Simulation summary

The reaction SiMe2(nOct)(NMe2) → SiMe2(nOct)* + NMe2* (SiMe2(nOct)(NMe2) = (dimethylamino)dimethyl(octyl)silane) on amorphous HfO2 with 6.7 OH/nm² (2.39 nm² periodic slab model) was studied in r2SCAN+rVV10 (remark: one patch of a glass that a learned potential made; other bonds change too), where its length of the new Si-O bond in the product equals 1.68 Å and its length of the new N-Hf bond in the product equals 2.14 Å.

Within r2SCAN+rVV10, the reaction Si-H* + Hf(OiPr)4 → Si-OiPr* + HfH(OiPr)3 (Hf(OiPr)4 = tetraisopropoxohafnium) on H/Si(100)-(2×1) at one H per dimer atom (2.36 nm² periodic slab model) is found to have a length of the new Si-O bond in the product of 1.65 Å.